Calculated properties

Mo Σ3(110) twist GB with S_i at site 3 was studied in PET-MAD (a learned potential), where its segregation energy normalized by the number of defects equals -0.229 eV and its excess volume equals 0.542 Å.

Within PET-MAD (a learned potential), a (10-11) grain boundary in Ru with O at interstitial sites 1 and 2 is found to have a segregation energy normalized by the number of defects of -1.64 eV, a grain-boundary energy γGB of -3.59 J m⁻² and an excess volume of 1.17 Å.

a Σ5(310) grain boundary in Mo with C in hole 3 was studied in PET-MAD (a learned potential), where its segregation energy normalized by the number of defects equals -2.15 eV and its excess volume equals 0.377 Å.

a Σ11(113) iridium grain boundary containing an interstitial silicon impurity at site 1 was studied in PET-MAD (a learned potential, grain ang: 18, relaxed ang: 11), where its segregation energy normalized by the number of defects equals -0.38 eV and its excess volume equals 1.04 Å.